Ca2CuZn2As3 (No. 194)
functional: r2SCAN
formation energy: -0.9 eV per atom

Sr2MgPd4Sb3 (P-4m2)
functional: r2SCAN
formation energy: -0.9 eV per atom

Mg2HfO4 (No. 12)
functional: r2SCAN
elastic constant (C46): 34.6 GPa

TaPdCu (No. 187)
functional: r2SCAN
mean Bader charge (Ta): 1.13 e
mean Bader charge (Pd): -0.85 e
mean Bader charge (Cu): -0.27 e

C12H19N3O4 (Pc)
functional: r2SCAN+rVV10
mean Bader charge (C): 0.27 e
mean Bader charge (H): 0.14 e
mean Bader charge (O): -0.92 e
mean Bader charge (N): -0.75 e

Ca8RhSn2 (C2/m)
functional: r2SCAN
interband ε2 (0.5 eV): 21
interband ε2 (0.75 eV): 24
interband ε2 (1 eV): 21
interband ε2 (1.25 eV): 19
interband ε2 (1.5 eV): 17
interband ε2 (2 eV): 16

SrPd2AsH (Cmcm)
functional: r2SCAN
quadrupole coupling size (As): 24.3 MHz
highest NQR line (As): 12.2 MHz
field gradient Vzz (H): 0.55 ×10²¹ V/m²
field gradient's asymmetry (H): 0.00
quadrupole coupling size (H): 0.038 MHz
highest NQR line (H): 0.028 MHz

Nb2Ru2In (No. 63)
functional: r2SCAN
plasma frequency: 2.69 eV
rms Fermi velocity: 4.14 ×10⁵ m/s
resistivity times mean free path: 31.5 ×10⁻¹⁶ Ω m²
lowest plasma frequency: 1.52 eV
highest plasma frequency: 3.14 eV
resistivity times mean free path along best axis: 21.8 ×10⁻¹⁶ Ω m²